DFT results

Hf2NbN3 [Immm], V_{N}⁰ defect (site 1 of 2), 30 atoms per supercell, pure elements as reference by LDA (remark: doubtful: it includes the strain energy of another functional's geometry) → ΔEf 3.96 eV
Pt2SSe2Te [Pm], neutral Pt vacancy (next to 2 S, 3 Se and 1 Te), 24-atom cell, from the pure elements by rev-vdW-DF2 (remark: doubtful: it includes the strain energy of another functional's geometry) → ΔEf 1.56 eV
ordered InSe0.75S0.25 [P3m1], S_{Se}⁰ defect (site 2 of 3), 32 atoms per supercell, pure elements as reference by PBE+D3(BJ) → ΔEf -0.22 eV
VMoN2 [P-6m2], Vac_{V}⁰ defect, 32 atoms per supercell, pure elements as reference by PET-OMAD-S (machine-learned potential) → ΔEf 3.30 eV
ordered In0.5Al0.5N [P3m1], V_{Al}⁰ defect, 36 atoms per supercell, pure elements as reference by PET-OMat-S+D3(BJ) (machine-learned potential) → ΔEf 8.74 eV
ordered Sn0.2Si0.8C [Cm], V_{C}⁰ defect (site 4 of 5), 30 atoms per supercell, pure elements as reference by PBEsol → ΔEf 4.34 eV
InGa3Se3S [P3m1], neutral Se vacancy (site 1 of 3), 32-atom cell, from the pure elements by PBE+D3(BJ) → ΔEf 1.68 eV
In2GaAlN4 [Pm], neutral In-on-Ga antisite, 32-atom cell, from the pure elements by AM05 (remark: doubtful: it includes the strain energy of another functional's geometry) → ΔEf 1.38 eV
In2GaAl3N6 [P3m1], In_{Al}⁰ defect (site 2 of 3), 36 atoms per supercell, pure elements as reference by PBE → ΔEf 2.76 eV
Ta2O5 [Cmmm], V_{O}⁰ defect (site 2 of 3), in the tantalum-rich limit, using a cell of 28 atoms by MACE-MPA-0 (machine-learned potential) → ΔEf 0.87 eV
MoS2, V_{S}⁰ defect in a sheet, 36-atom supercell at +1.2% equibiaxial in-plane strain, sulfur-rich environment by PBEsol → ΔEf 3.07 eV
ordered Ba0.75Ca0.25FCl [I4mm], V_{Ba}⁰ defect (site 1 of 2), 24 atoms per supercell, pure elements as reference by PBE → ΔEf 8.83 eV